{"compound": "GeO2 (germanium(IV) oxide)", "space_group": "I-4", "system": "Al_Ge defect, substituted fraction x = 1/12", "experimental value": "undoped GeO2 (rutile, P42/mnm): band gap 4.68 eV", "method": "r²SCAN", "calculated largest gap near E_F [eV]": 3.576, "calculated highest occupied to lowest unoccupied eigenvalue gap [eV]": 0.653}
{"compound": "YC3O6H3", "space_group": "R3m", "system": "neutral H vacancy, 26-atom cell", "method": "r²SCAN", "calculated largest gap near E_F [eV]": 2.440, "calculated highest occupied to lowest unoccupied eigenvalue gap [eV]": 2.440}
{"compound": "KAu2PSe4", "space_group": "I222", "system": "neutral V_Se defect, periodic cell with 32 atoms", "method": "DD-r2SCANH", "calculated largest gap near E_F [eV]": 2.207, "calculated highest occupied to lowest unoccupied eigenvalue gap [eV]": 2.207}
{"compound": "AgAlTe2 (silver aluminum ditelluride)", "space_group": "I-42d", "system": "Pt_Ag defect, substituted fraction x = 1/8", "experimental value": "undoped AgAlTe2 (I-42d): band gap 2.27 eV", "method": "HISS", "remark": "doubtful", "calculated largest gap near E_F [eV]": 1.386}
{"compound": "Ba2LaRuO6", "space_group": "P-1", "system": "Cs_Ba defect, substituted fraction x = 1/6", "method": "HSE", "remark": "not the ground state; doubtful", "calculated largest gap near E_F [eV]": 0.531}
{"compound": "β-trisilicon tetranitride", "system": "Ag_Si defect, substituted fraction x = 1/18", "experimental value": "undoped Si3N4 (amorphous): band gap 5.0 eV (298 K)", "method": "HSE", "calculated largest gap near E_F [eV]": 3.931, "calculated highest occupied to lowest unoccupied eigenvalue gap [eV]": 0.874, "net spin magnetization integrated over the cell [μ_B]": 3, "largest atomic spin magnetic moment [μ_B]": 0.683}
{"compound": "Na2Ti6O13 (disodium hexatitanate)", "space_group": "C2/m", "system": "neutral Ti_Na defect, periodic cell with 42 atoms", "experimental value": "undoped Na2Ti6O13 (C2/m): band gap 3.5 eV (powder)", "method": "r²SCAN", "calculated largest gap near E_F [eV]": 2.718, "calculated highest occupied to lowest unoccupied eigenvalue gap [eV]": 0.000}
{"compound": "GaSF", "system": "neutral V_Ga defect in a sheet, periodic cell with 48 atoms", "method": "HSE12s", "calculated largest gap near E_F [eV]": 1.974, "calculated highest occupied to lowest unoccupied eigenvalue gap [eV]": 1.974, "net spin magnetization integrated over the cell [μ_B]": 3, "largest atomic spin magnetic moment [μ_B]": 0.586}